DFT results

Q: What does HSE06 on r2SCAN+rVV10 geometries give for wurtzite AlN co-doped with Zn (4.17% of cation sites) and Sn (4.17% of cation sites) (stress-free, one quasi-random Al44Zn2Sn2N48 cell) (remark: this method missed its lab check)?
A: The calculated band gap (counting any defect levels) is 4.53 eV.

Task: estimate the DFT (LDA) result for a parallel bilayer of WSi2N4 in AbBcBbA BcCaCcB stacking (under a vertical pressure of 8 GPa, sites lettered from the bottom, anions in capitals) (remark: not checked against measurements).
Answer: calculated band gap 1.52 eV

Q: What does HSE06 on r2SCAN+rVV10 geometries give for monoclinic ZrO2, space group P21/c, with Mg on 3.12% and Mo on 3.12% of cation sites (stress-free, one quasi-random Zr30MgMoO64 cell) (remark: not checked against measurements)?
A: The calculated band gap (counting any defect levels) is 3.01 eV.

Q: What does HSE06 on r2SCAN+rVV10 geometries give for wurtzite Zn0.67Mg0.33O with Se on 4.17% of the anion sites (stress-free, one quasi-random Zn32Mg16O46Se2 cell, lowest unconstrained path found for polarization reversal in 48 formula units)?
A: The calculated band gap (at the transition state) is 2.96 eV.